[TASK] GaN8Sc7 in I4/mmm, no. 139: hole mass (harmonic mean over directions) = 0.370 m_e
[TASK] AsGa4NPSb in I-4, no. 82: hole mass (harmonic mean over directions) = 0.515 m_e
[LAK] AlInN3Sc in P3m1, no. 156 (remark: doubtful): hole mass (harmonic mean over directions) = 0.713 m_e
[HSE06] Ga4AlP2Bi2Sb in Cm: hole mass (harmonic mean over directions) = 0.057 m_e, energy of mixing from Ga4AlP2Sb3 and Ga4AlP2Bi3 in the Cm structure = 3.291 meV/atom
[optB88-vdW] Li2O4Rb2Sn in C2/m, no. 12: hole mass (harmonic mean over directions) = 2.189 m_e
[r²SCAN] Cl3K2Tl in Immm, no. 71 (remark: doubtful): hole mass (harmonic mean over directions) = 1.011 m_e
[r²SCAN] BeHgS4Zn2 in R3m, no. 160: hole mass (harmonic mean over directions) = 0.538 m_e
[PBEsol+D3] CsHgF in P4/nmm (remark: doubtful: the gap is so narrow that the bands may be inverted): hole mass (harmonic mean over directions) = 1.099 m_e
[r2SCAN+D3(BJ)] Sn2HfS3Se3 in P3m1: hole mass (harmonic mean over directions) = 0.347 m_e
[rVV10] KO2SrTl in C2/m, no. 12 (remark: doubtful): hole mass (harmonic mean over directions) = 1.674 m_e
[LAK] BaNb2O6 in Pbam, no. 55 (remark: doubtful): hole mass (harmonic mean over directions) = 1.930 m_e
[HSE06] CK4N4Si in C2/m, no. 12 (remark: doubtful): hole mass (harmonic mean over directions) = 3.413 m_e
[PBEsol+D3] HgMg2Te3 in Cc, no. 9: hole mass (harmonic mean over directions) = 0.330 m_e
[AM05] Mg4O7Zn3 in I4/mmm, no. 139: hole mass (harmonic mean over directions) = 0.832 m_e
[r²SCAN] La2GeTiO6 in R-3 (remark: doubtful): hole mass (harmonic mean over directions) = 0.577 m_e
[MS1] BaO6PtTe in P312, no. 149: hole mass (harmonic mean over directions) = 3.718 m_e
[mBEEF] Al3BP3As in Pmm2 (remark: doubtful): hole mass (harmonic mean over directions) = 0.486 m_e
[LDA] BaF6NbTa in P312, no. 149: hole mass (harmonic mean over directions) = 0.295 m_e, energy of mixing from BaTa2F6 and BaNb2F6 in the P-31m structure = -1.493 meV/atom
[r²SCAN] NaRhS2 in P-3m1, no. 164: hole mass (harmonic mean over directions) = 1.351 m_e
[PBEsol] BaGeTe2 in R-3m, no. 166: hole mass (harmonic mean over directions) = 0.408 m_e, shear modulus (Hill average) = 23.16 GPa, Young's modulus (Hill average) = 58.52 GPa, elastic constant C11 = 66.98 GPa, elastic constant C12 = 17.05 GPa
[N12] AgCdCsO2 in C2/m, no. 12 (remark: doubtful: the gap is so narrow that the bands may be inverted): hole mass (harmonic mean over directions) = 1.541 m_e
[rev-vdW-DF2] HfSSe3Sn in P3m1, no. 156: hole mass (harmonic mean over directions) = 0.279 m_e, shear modulus (Hill average) = 20.93 GPa, Young's modulus (Hill average) = 51.51 GPa, elastic constant C11 = 113.5 GPa, elastic constant C12 = 26.02 GPa
[rev-vdW-DF2] Mg2N3Ta in C2/c, no. 15: hole mass (harmonic mean over directions) = 0.619 m_e
[PBEsol+D3(BJ)] MgZn2Cl6 in C2/m (remark: doubtful): hole mass (harmonic mean over directions) = 1.566 m_e
[r²SCAN] As4Ga5P in I-4, no. 82: hole mass (harmonic mean over directions) = 0.144 m_e
[r²SCAN] GaO3Y in Pcca, no. 54: hole mass (harmonic mean over directions) = 0.924 m_e
[PBEsol] Rb2LuGaBrCl5 in P1: hole mass (harmonic mean over directions) = 0.746 m_e, shear modulus (Hill average) = 4.75 GPa, Young's modulus (Hill average) = 13.17 GPa, highest zone-centre vibration of the computed cell = 265.8 cm⁻¹, Poisson's ratio (Hill average) = 0.385, longitudinal speed of sound in a polycrystal = 2.662 km/s
[PBEsol] GeSi11 in Pmm2, no. 25: hole mass (harmonic mean over directions) = 0.210 m_e, shear modulus (Hill average) = 61.00 GPa, Young's modulus (Hill average) = 149.8 GPa, Poisson's ratio (Hill average) = 0.228, Vickers hardness (empirical estimate) = 9.211 GPa
[PBEsol] HgMg4STe4 in R3m, no. 160: hole mass (harmonic mean over directions) = 0.220 m_e
[PBEsol] BCd2Cl2CsO3 in R32, no. 155: hole mass (harmonic mean over directions) = 2.098 m_e, shear modulus (Hill average) = 8.07 GPa, Young's modulus (Hill average) = 21.80 GPa, elastic constant C11 = 58.70 GPa, elastic constant C12 = 26.16 GPa, elastic constant C13 = 16.50 GPa
[rev-vdW-DF2] Cs2TlTaSe4 in I-42m (remark: doubtful): hole mass (harmonic mean over directions) = 1.189 m_e
[rev-vdW-DF2] Ga2SeTe in R3m, no. 160 (remark: doubtful: the gap is so narrow that the bands may be inverted): hole mass (harmonic mean over directions) = 0.172 m_e